Computed values

Q: What does MACE-MPA-0 (machine-learned potential) give for tetragonal TiAgNiAl (P4mm)?
A: The lowest optical phonon at the zone centre (negative if imaginary) is 93.87 cm⁻¹.

Task: estimate the DFT (PBE) result for tetragonal Ru3Ag (P4/mmm).
Answer: lowest optical phonon at the zone centre (negative if imaginary) 101.1 cm⁻¹

Task: estimate the DFT (PBEsol) result for rhombohedral calcium cyanamide (CaCN2) (R-3m) (under 5 GPa).
Answer: lowest optical phonon at the zone centre (negative if imaginary) 271.9 cm⁻¹

Task: estimate the DFT (PBEsol) result for monoclinic TiNbMo2 (P2/m).
Answer: lowest optical phonon at the zone centre (negative if imaginary) 166.2 cm⁻¹, electron-phonon coupling constant λ 0.773 and electrons' mean free path at 300 K 3.974 nm

Task: estimate the DFT (PBEsol) result for tetragonal RhAgCu2 (P4/mmm).
Answer: lowest optical phonon at the zone centre (negative if imaginary) 36.97 cm⁻¹

Task: estimate the DFT (PBEsol) result for cubic potassium tantalate (KTaO3) (Pm-3m) ((001) plane strained biaxially by -2.4%).
Answer: lowest optical phonon at the zone centre (negative if imaginary) -150.1 cm⁻¹

Task: estimate the PBE+D4 result for tetragonal B2AsSb (P-4m2) ((001) plane strained biaxially by +1.2%).
Answer: lowest optical phonon at the zone centre (negative if imaginary) 154.4 cm⁻¹

Q: What does PET-OMAD-S (machine-learned potential) give for cubic AuSn3 (Pm-3m)?
A: The lowest optical phonon at the zone centre (negative if imaginary) is -25.92 cm⁻¹.